DFT results

With RPBE on r2SCAN geometries, we obtain for dissolved Ta in RhSi (Pnma) (rich limits from the elemental reference phases or the onset of spontaneous vacancy formation, neglecting secondary compound phases) (remark: not checked against measurements) an equilibrium activation energy of diffusion as an interstitial, from its most stable site (Rh-rich) of 4.20 eV and an equilibrium activation energy of diffusion as an interstitial, from its most stable site (Si-rich) of 4.37 eV.
Calculations on dissolved In in HfC (Fm$\bar{3}$m) (rich limits from the elemental reference phases or the onset of spontaneous vacancy formation, neglecting secondary compound phases) with optB86b-vdW on r2SCAN geometries (remark: not checked against measurements) yield an equilibrium activation energy of diffusion as an interstitial, from its most stable site (Hf-rich) of 7.86 eV and an equilibrium activation energy of diffusion as an interstitial, from its most stable site (C-rich) of 8.72 eV.
With PBEsol on r2SCAN geometries, we obtain for dissolved Zn in NbN (P$\bar{6}$m2) (rich limits from the elemental reference phases or the onset of spontaneous vacancy formation, neglecting secondary compound phases) (remark: not checked against measurements) an equilibrium activation energy of diffusion as an interstitial, from its most stable site (Nb-rich) of 7.45 eV and an equilibrium activation energy of diffusion as an interstitial, from its most stable site (N-rich) of 10.12 eV.